Computed values

Within HSE06, N migration by the vacancy mechanism in alpha-Al2O3 (R-3c) (path: the lowest for long-range travel, on O's site, paired with a vacancy of O, charge +1) (remark: a rival form or path lies close; not checked against measurements) is found to have a lowest principal value of the migration dipole tensor, P_saddle − ⟨P_ground⟩ with the ground state averaged over its orientations (positive when it dilates the lattice) of 1.1 eV, an intermediate principal value of the saddle-point elastic dipole tensor relative to the orientation-averaged ground state (positive = expansive) of 11.3 eV and a max. principal value of the migration dipole tensor, transition state minus orientational average of the ground state (> 0 for expansion) of 17.4 eV.
S migration by the interstitial mechanism in 4H-SiC (P63mc) (path: the lowest for long-range travel within one plane, charge 0) was studied in r²SCAN (remark: a rival form or path lies close; not checked against measurements), where its lowest principal value of the migration dipole tensor, P_saddle − ⟨P_ground⟩ with the ground state averaged over its orientations (positive when it dilates the lattice) equals -1.7 eV, its intermediate principal value of the saddle-point elastic dipole tensor relative to the orientation-averaged ground state (positive = expansive) equals 0.2 eV and its max. principal value of the migration dipole tensor, transition state minus orientational average of the ground state (> 0 for expansion) equals 4.8 eV.